{"compound": "In2GaScN4", "space_group": "Pm", "method": "rSCAN", "harmonic average of the effective mass of holes over crystal directions [m_e]": 0.450}
{"compound": "NbTaLa2O8", "space_group": "P2, No. 3", "system": "under uniaxial strain of +1% in the [001] direction", "method": "r2SCAN", "electron band mass [m_e]": 2.52}
{"compound": "NiPdCo", "space_group": "P3m1, No. 156", "system": "(11-20) plane strained biaxially by -3%", "method": "PBE", "cell volume per atom [Å3/atom]": 12.2}
{"compound": "SnCoAg2O4", "space_group": "C2/m, No. 12", "system": "spins antiparallel between neighbouring (010) planes", "method": "LDA", "theoretical energy gap [eV]": 0.00}
{"compound": "SnGeO2", "space_group": "P4mm", "method": "PBE", "theoretical energy gap [eV]": 0.68}
{"compound": "Tl2ClBr", "space_group": "P4mm, No. 99", "method": "PET-MAD-S 1.6 (machine-learned potential)", "remark": "without LO-TO splitting", "highest-frequency Γ mode without LO–TO splitting [cm-1]": 156}
{"compound": "ZnAgZrC2", "space_group": "I-4m2, No. 119", "system": "at p = 1.5 GPa", "method": "PBE", "remark": "without LO-TO splitting", "highest-frequency Γ mode without LO–TO splitting [cm-1]": 621}
{"compound": "AuNi", "space_group": "C2/m, No. 12", "system": "-3% biaxial (100) strain at constant perpendicular cell length", "method": "PBEsol", "density of states N(E) averaged over approximately E_F ± 0.2 eV [states/eV per atom]": 1.130, "near-E_F spin polarization [%]": -53.38, "largest single-site spin moment (m_max) [Bohr magnetons]": 0.284, "avg. in-plane stress (+ = tension) [GPa]": -16.46}